HSE06 on r²SCAN geometries run on amorphous InGaZnO4 (cooled at 270 K/ps), Ga atom (bonded to 5 O; 3.85 Å from the defect) at an O vacancy (charge +2; the missing O was bonded to 2 In and 2 Zn; nearest metals In at 2.2 Å, In at 2.4 Å, Zn at 2.7 Å, Zn at 2.9 Å and Zn at 3.1 Å) (remark: such values missed their lab check; a learned potential made the glass) finished: ⁷¹Ga C_Q = 15.2 MHz
HSE06 ΔSCF on r²SCAN+rVV10 geometries run on pristine (0001) facet of β-phase Si3N4, surface Si atom (bonded to 3 N, and to Cl of the adsorbate; 0.3 Å below the adsorbate-free surface's top heavy atom; Si-N 1.61 to 1.77 Å, Si-adsorbate Cl 2.30 Å) beside intact adsorbed AlCl3, 0.67 nm⁻² coverage (remark: its lab check passed, but had no case like this; the surface is metastable, as it has a lower form; at best metastable, as a reacted form is lower) finished: silicon 2p3/2 ionisation energy referred to the adsorbate-free surface's vacuum level after calibration against a single measured line = 107.38 eV, ΔE_B(Si 2p3/2) relative to the substrate line = 0.57 eV
LAK on r²SCAN geometries run on 3C-SiC (F-43m) containing 1.5×10²¹ cm⁻³ of substitutional Al_C (3.12% of the C sublattice), periodic neutral impurities, r2SCAN lattice of the undoped host, spin-orbit coupling neglected (remark: not checked against measurements) finished: band velocity relative to the undoped band's (corrected for the array's band folding, valence band, at the level that one hole per dopant would reach) = 0.93, spectral weight remaining in the unfolded VB where the Fermi level would lie for one hole per dopant = 66 %, share of the band on Al (valence band, at the level that one hole per dopant would reach) = 0.7 %, share of the band on the replaced atom before doping (valence band, at the level that one hole per dopant would reach) = 2.3 %
harmonic transition-state theory on r²SCAN+rVV10//rev-vdW-DF2 run on the reaction SiCH3* + H* → CH4* + Si* on Si-terminated NbSi2(10-12) (remark: the same calculation in rev-vdW-DF2 missed its lab check on barriers) finished: log10 of the forward rate constant in site⁻¹ s⁻¹ at 200 °C and unit coverages = -12.2, log10 of the forward rate constant in site⁻¹ s⁻¹ at 300 °C and unit coverages = -7.7, log10 of the forward rate constant in site⁻¹ s⁻¹ at 400 °C and unit coverages = -4.6, log10 of the backward rate constant in site⁻¹ s⁻¹ at 300 °C and unit coverages = -2.5
r²SCAN ΔSCF on r²SCAN+rVV10 geometries run on Al2O3 (amorphous, 7.2 surface OH per nm²), F atom (in a molecule with no bond to the surface; bonded to H; accepting 2 H bonds from O, donating an H bond to O) of intact adsorbed HF, 0.90 nm⁻² coverage (remark: not checked against measurements; one small patch, and a learned potential made the glass; the surface is metastable, as it has a lower form; at best metastable, as a reacted form is lower) finished: F 1s core-level shift (CLS) from the line of F bound to H in gas-phase HF = -3.92 eV, initial-state contribution to the F 1s core-level shift relative to F bonded to H in gas-phase HF = -1.48 eV, final-state effect on the F 1s core-electron binding energy shift from F bonded to H in gaseous HF = -2.44 eV
r²SCAN+rVV10 run on α-cristobalite SiO2(101) surface with a single-silanol density of 4.9 nm⁻², reaction O-H* + SiMe3(OMe) + MeNH2 → O-SiMe3* + MeOH + MeNH2 (first ligand exchange), A = 1.63 nm² per surface cell (remark: not checked against measurements) finished: co-adsorption energy of both molecules before reaction, negative if bound = -1.68 eV, ΔE_rxn from the separated reactants to the separated products = -0.23 eV, reaction energy from separated reactants to separated products, best site found = -0.45 eV, E(adsorbed products) − E(separated reactants), before desorption = -1.57 eV, overall ΔE for desorbing the two volatile by-products = 1.34 eV
r²SCAN on r²SCAN+rVV10 geometries run on Si-terminated bare CoSi2(111) surface (outermost trilayer Si-Co-Si), surface Co atom (bonded to 7 Si, and to O of the adsorbate; 0.5 Å below the adsorbate-free surface's top heavy atom) beside reacted CF3COOH (split into OH (on Co and Si) and C2F3O (on Co and Si)), 0.91 nm⁻² coverage (remark: other products may be lower) finished: Bader charge on Co in the ground state = -0.74 e, Co Bader charge (core-hole state, incl. hole charge) = -0.50 e
GGA-PBEsol run on P21/c-ZrO2, in-plane cell vectors of the polar phase's (001) plane scaled by 0% biaxial strain, own orientation of lowest energy (remark: not checked against measurements) finished: relative energy with respect to the ferroelectric Pca2_1 film = -47.5 meV per formula unit